First-principles data

Task: estimate the LDA result for the (11-20) surface of Ba2SrAg (space group R3m) (6.8 Å film).
Answer: D(E) averaged from about 0.2 eV below to about 0.2 eV above EF 0.825 states/eV per atom